HISS predicts that a defect pair of an interstitial Fe atom and an interstitial H atom in Si-I (net spin moment: 3 μB for charge +2, 2 μB for charge +1, metastable defect configuration for charge +2) has a mass-weighted displacement ΔQ between the charge states (+2/+1) of 2.99 amu^½ Å and a largest displacement of an atom between the charge states (+2/+1) of 0.45 Å.
HISS gives interstitial Rh in α-Al2O3 in R-3c (net spin 0 μB at charge +3 and 1 μB at charge +2, in a metastable form at charge +2) a mass-weighted displacement ΔQ between the charge states (+3/+2) of 1.50 amu^½ Å and a largest displacement of an atom between the charge states (+3/+2) of 0.19 Å.
r²SCAN predicts that an interstitial Ru atom in m-HfO₂ (spin magnetic moments of 2 and 1 μB in charge states +4 and +3, respectively) (remark: an unsure charge correction) has a mass-weighted displacement ΔQ between the charge states (+4/+3) of 2.18 amu^½ Å and a largest displacement of an atom between the charge states (+4/+3) of 0.12 Å.
HSE predicts that Pt on the Si site in β-Si₃N₄ (spin magnetic moments of 0 and 1 μB in charge states -2 and -3, respectively) (remark: the spin is unsure) has a mass-weighted displacement ΔQ between the charge states (-2/-3) of 4.46 amu^½ Å and a largest displacement of an atom between the charge states (-2/-3) of 0.59 Å.
HSE predicts that Si on N's site in wurtzite GaN in P63mc (net spin 0 μB at charge +3 and 1 μB at charge +2) (remark: it has rearranged away from the named sites; one charge is never the lowest (negative U); the same atoms are lower as another defect) has a mass-weighted displacement ΔQ between the charge states (+3/+2) of 2.87 amu^½ Å and a largest displacement of an atom between the charge states (+3/+2) of 0.19 Å.
DD-r²SCAN gives Ru on C's site in C in Fd-3m (net spin 1 μB at charge +1 and 0 μB at charge 0) a mass-weighted displacement ΔQ between the charge states (+1/0) of 0.22 amu^½ Å and a largest displacement of an atom between the charge states (+1/0) of 0.02 Å.
HISS gives an interstitial F atom in monoclinic ZrO₂ in #14 (net spin moment: 1 μB for charge 0, 0 μB for charge -1, metastable defect configuration for charge -1) a mass-weighted displacement ΔQ between the charge states (0/-1) of 3.45 amu^½ Å and a largest displacement of an atom between the charge states (0/-1) of 0.31 Å.
HISS predicts that Be on the Si site in alpha-quartz SiO₂ (spin magnetic moments of 1 and 0 μB in charge states +1 and 0, respectively) (remark: the same atoms are lower as another defect; the spin is unsure) has a mass-weighted displacement ΔQ between the charge states (+1/0) of 2.50 amu^½ Å and a largest displacement of an atom between the charge states (+1/0) of 0.25 Å.